{"compound": "monoclinic hafnia", "space_group": "P21/c", "system": "Hf-site vacancy, in the q = -4 charge state", "method": "r2SCAN meta-GGA", "Bader charge of one O atom 2.1 Å from the defect center [e]": -1.20, "Bader charge of one O atom 2.2 Å from the defect center [e]": -1.19, "Bader charge of one O atom 2.3 Å from the defect center [e]": -1.27, "mean QTAIM charge q(O) of 2 atoms 2.4 Å from the centre of the defect [e]": -1.25, "mean QTAIM charge q(O) of 2 atoms 2.5 Å from the centre of the defect [e]": -1.30, "Bader charge of one Hf atom 3.1 Å from the defect center [e]": 2.61}